First-principles data

[HSE06] ZrTi2Sn2S10, sheet: calculated largest gap near E_F = 1.437 eV, calculated E_gap (HOMO-LUMO) = 1.437 eV
[PBEsol] Y2Cu2Ga in Immm, No. 71: DOS within ~0.2 eV of E_F = 0.792 states/eV per atom, VRH shear modulus G = 32.80 GPa, Hill-averaged Young's modulus = 87.45 GPa, Poisson's ratio (Voigt–Reuss–Hill average) = 0.333, aggregate compressional wave velocity V_P = 4.475 km s⁻¹, polycrystalline transverse sound velocity = 2.239 km s⁻¹